Calculated properties

When the gas-phase reaction CHCNH2 → CHCNH + H is calculated with a collision-limit estimate on ωB97M-V//PBE0-D3(BJ) with Lindemann falloff (remark: not checked against measurements), the log10 of the upper-bound rate coefficient in s⁻¹ (300 °C, 100 Pa N2 buffer gas) is -17.4.
When the gas-phase reaction CH3CH2CH3 → CH3CHCH3 + H is calculated with a collision-limit estimate on ωB97M(2)//PBE0-D3(BJ) with Lindemann falloff (remark: not checked against measurements), the log10 of the upper-bound rate coefficient in s⁻¹ (300 °C, 100 Pa N2 buffer gas) is -20.1.
We ran a collision-limit estimate on ωB97M-V//PBE0-D3(BJ) with Lindemann falloff on the gas-phase reaction Al(C2H5)Br2 → AlBr2 + C2H5 (remark: not checked against measurements) and found that its log10 of the upper-bound rate coefficient in s⁻¹ (300 °C, 100 Pa N2 buffer gas) is -10.4.
We ran transition-state theory on r2SCAN-D4//PBE0-D3(BJ) with Lindemann falloff on the gas-phase reaction Al(CH3CH(CH2)CH3)2(MeCp) → Al(CH3CH(CH2)CH3)(MeCp)(CH3) + CH3CHCH2 (remark: the same calculation in ωB97M-V missed its lab check on main-group rates; a bond opens before this saddle, over an unknown barrier) and found that its log10 of the upper-bound rate coefficient in s⁻¹ (300 °C, 100 Pa N2 buffer gas) is -1.3.
We ran a collision-limit estimate on ωB97M(2)//PBE0-D3(BJ) with Lindemann falloff on the gas-phase reaction Zr(N(CH3)2)4 → Zr(N(CH3)2)3(CH3N) + CH3 (remark: not checked against measurements) and found that its log10 of the upper-bound rate coefficient in s⁻¹ (300 °C, 100 Pa N2 buffer gas) is -13.0.
We ran a collision-limit estimate on PBE0-D3(BJ) with Lindemann falloff on the gas-phase reaction HCOOH → HCO + OH (remark: not checked against measurements) and found that its log10 of the upper-bound rate coefficient in s⁻¹ (300 °C, 100 Pa N2 buffer gas) is -27.1.
We ran a collision-limit estimate on ωB97M(2)//PBE0-D3(BJ) with Lindemann falloff on the gas-phase reaction SiH3I → SiH2I + H (remark: not checked against measurements) and found that its log10 of the upper-bound rate coefficient in s⁻¹ (300 °C, 100 Pa N2 buffer gas) is -20.2.
We ran transition-state theory on ωB97M-V//PBE0-D3(BJ) with Lindemann falloff on the gas-phase reaction RuO3 → RuO + O2 (remark: this method missed its lab check on main-group rates; the saddle lies below the separated products; unsure, as CCSD(T) disagrees; spin-contaminated; spin-orbit coupling is treated only roughly; the products need a change of spin) and found that its log10 of the upper-bound rate coefficient in s⁻¹ (300 °C, 100 Pa N2 buffer gas) is -22.0.
We ran a collision-limit estimate on r2SCAN-D4//PBE0-D3(BJ) with Lindemann falloff on the gas-phase reaction CH2CHCHCO → CH2CHCH + CO (remark: not checked against measurements; a species has a lower, rearranged form; the products need a change of spin) and found that its log10 of the upper-bound rate coefficient in s⁻¹ (300 °C, 100 Pa N2 buffer gas) is -7.7.
When the gas-phase reaction Al(C2H5)2F → Al(C2H5)2 + F is calculated with a collision-limit estimate on r2SCAN-D4//PBE0-D3(BJ) with Lindemann falloff (remark: not checked against measurements), the log10 of the upper-bound rate coefficient in s⁻¹ (300 °C, 100 Pa N2 buffer gas) is -42.8.
When the gas-phase reaction WH2Cp2 → WCp2 + H2 is calculated with a collision-limit estimate on CCSD(T)//PBE0-D3(BJ) with Lindemann falloff (remark: not checked against measurements; the products need a change of spin), the log10 of the upper-bound rate coefficient in s⁻¹ (300 °C, 100 Pa N2 buffer gas) is 2.0.
We ran a collision-limit estimate on r2SCAN-D4//PBE0-D3(BJ) with Lindemann falloff on the gas-phase reaction C2H2 → CHC + H (remark: not checked against measurements) and found that its log10 of the upper-bound rate coefficient in s⁻¹ (300 °C, 100 Pa N2 buffer gas) is -36.2.
We ran a collision-limit estimate on r2SCAN-D4//PBE0-D3(BJ) with Lindemann falloff on the gas-phase reaction AlBrI2 → AlI2 + Br (remark: not checked against measurements) and found that its log10 of the upper-bound rate coefficient in s⁻¹ (300 °C, 100 Pa N2 buffer gas) is -21.8.
When the gas-phase reaction Cu(P(CH3)3)Cp → CuCp + P(CH3)3 is calculated with a collision-limit estimate on ωB97M(2)//PBE0-D3(BJ) with Lindemann falloff (remark: not checked against measurements), the log10 of the upper-bound rate coefficient in s⁻¹ (300 °C, 100 Pa N2 buffer gas) is -3.5.
When the gas-phase reaction Hf(N(CH3)2)3Cp → Hf(N(CH3)2)3 + Cp is calculated with a collision-limit estimate on ωB97M(2)//PBE0-D3(BJ) with Lindemann falloff (remark: not checked against measurements), the log10 of the upper-bound rate coefficient in s⁻¹ (300 °C, 100 Pa N2 buffer gas) is -19.2.
When the gas-phase reaction Nb(CH3O)5 → Nb(CH3O)4 + CH3O is calculated with a collision-limit estimate on r2SCAN-D4//PBE0-D3(BJ) with Lindemann falloff (remark: not checked against measurements), the log10 of the upper-bound rate coefficient in s⁻¹ (300 °C, 100 Pa N2 buffer gas) is -14.3.
We ran transition-state theory on PBE0-D3(BJ) with Lindemann falloff on the gas-phase reaction Rh(EtCp)(cod) → Rh(CH3)(cod) + cyclo[C(CH2)CHCHCHCH] (cod: 1,5-cyclooctadiene) (remark: the same calculation in ωB97M-V missed its lab check on main-group rates; the saddle lies below the separated products; a bond opens before this saddle, over an unknown barrier) and found that its log10 of the upper-bound rate coefficient in s⁻¹ (300 °C, 100 Pa N2 buffer gas) is -11.8.
When the gas-phase reaction PtF4 → PtF3 + F is calculated with a collision-limit estimate on PBE0-D3(BJ) with Lindemann falloff (remark: not checked against measurements; spin-orbit coupling is treated only roughly), the log10 of the upper-bound rate coefficient in s⁻¹ (300 °C, 100 Pa N2 buffer gas) is -11.0.
We ran a collision-limit estimate on PBE0-D3(BJ) with Lindemann falloff on the gas-phase reaction Al(hfac)I2 → AlI2 + hfac (hfac: hexafluoroacetylacetonate) (remark: not checked against measurements) and found that its log10 of the upper-bound rate coefficient in s⁻¹ (300 °C, 100 Pa N2 buffer gas) is -26.9.
When the gas-phase reaction Zn(C2H5)Br → Zn(C2H5) + Br is calculated with a collision-limit estimate on ωB97M(2)//PBE0-D3(BJ) with Lindemann falloff (remark: not checked against measurements), the log10 of the upper-bound rate coefficient in s⁻¹ (300 °C, 100 Pa N2 buffer gas) is -19.8.
When the gas-phase reaction Sc(Me-amd)3 → Sc(CH3NC(CH3)NCH2)(Me-amd)2 + H (Me-amd: N,N'-dimethylacetamidinate) is calculated with a collision-limit estimate on PBE0-D3(BJ) with Lindemann falloff (remark: not checked against measurements), the log10 of the upper-bound rate coefficient in s⁻¹ (300 °C, 100 Pa N2 buffer gas) is -14.8.
We ran a collision-limit estimate on PBE0-D3(BJ) with Lindemann falloff on the gas-phase reaction BH2OH → BH2O + H (remark: not checked against measurements) and found that its log10 of the upper-bound rate coefficient in s⁻¹ (300 °C, 100 Pa N2 buffer gas) is -22.7.
When the gas-phase reaction CH3N(CH3)CHCHN(CH3)CH3 → 2 CH3N(CH)CH3 is calculated with a collision-limit estimate on CCSD(T)//PBE0-D3(BJ) with Lindemann falloff (remark: not checked against measurements), the log10 of the upper-bound rate coefficient in s⁻¹ (300 °C, 100 Pa N2 buffer gas) is -12.6.
When the gas-phase reaction CH2C(NH2)NH2 → CH2CNH2 + NH2 is calculated with a collision-limit estimate on r2SCAN-D4//PBE0-D3(BJ) with Lindemann falloff (remark: not checked against measurements), the log10 of the upper-bound rate coefficient in s⁻¹ (300 °C, 100 Pa N2 buffer gas) is -16.9.
When the gas-phase reaction AlH(CH3)2 → AlH(CH3) + CH3 is calculated with a collision-limit estimate on r2SCAN-D4//PBE0-D3(BJ) with Lindemann falloff (remark: not checked against measurements), the log10 of the upper-bound rate coefficient in s⁻¹ (300 °C, 100 Pa N2 buffer gas) is -11.2.
We ran a collision-limit estimate on r2SCAN-D4//PBE0-D3(BJ) with Lindemann falloff on the gas-phase reaction CF2O → CFO + F (remark: not checked against measurements) and found that its log10 of the upper-bound rate coefficient in s⁻¹ (300 °C, 100 Pa N2 buffer gas) is -32.7.
When the gas-phase reaction RuCl2(CO)3 → RuCl(CO)3 + Cl is calculated with a collision-limit estimate on CCSD(T)//PBE0-D3(BJ) with Lindemann falloff (remark: not checked against measurements), the log10 of the upper-bound rate coefficient in s⁻¹ (300 °C, 100 Pa N2 buffer gas) is -9.2.
We ran a collision-limit estimate on ωB97M(2)//PBE0-D3(BJ) with Lindemann falloff on the gas-phase reaction Al(CH3CH(CH2)CH3)I2 → Al(CH3CHCH2)I2 + CH3 (remark: not checked against measurements) and found that its log10 of the upper-bound rate coefficient in s⁻¹ (300 °C, 100 Pa N2 buffer gas) is -11.6.
When the gas-phase reaction MoO2Cl → MoO2 + Cl is calculated with a collision-limit estimate on PBE0-D3(BJ) with Lindemann falloff (remark: not checked against measurements), the log10 of the upper-bound rate coefficient in s⁻¹ (300 °C, 100 Pa N2 buffer gas) is -26.7.
We ran a collision-limit estimate on PBE0-D3(BJ) with Lindemann falloff on the gas-phase reaction MoCp(CO)2(NO) → MoCp(CO)2 + NO (remark: not checked against measurements; a ground state's spin is unsure) and found that its log10 of the upper-bound rate coefficient in s⁻¹ (300 °C, 100 Pa N2 buffer gas) is -11.8.
When the gas-phase reaction Al(iPr-amd)Cl2 → Al(CH3CH(CH3)NC(CH3)NCHCH3)Cl2 + CH3 (iPr-amd: N,N'-diisopropylacetamidinate) is calculated with a collision-limit estimate on r2SCAN-D4//PBE0-D3(BJ) with Lindemann falloff (remark: not checked against measurements), the log10 of the upper-bound rate coefficient in s⁻¹ (300 °C, 100 Pa N2 buffer gas) is -6.4.
When the gas-phase reaction Al(CH3CH(CH2)CH3)I2 → Al(CH3CH(CH2)CH3)I + I is calculated with a collision-limit estimate on r2SCAN-D4//PBE0-D3(BJ) with Lindemann falloff (remark: not checked against measurements), the log10 of the upper-bound rate coefficient in s⁻¹ (300 °C, 100 Pa N2 buffer gas) is -13.4.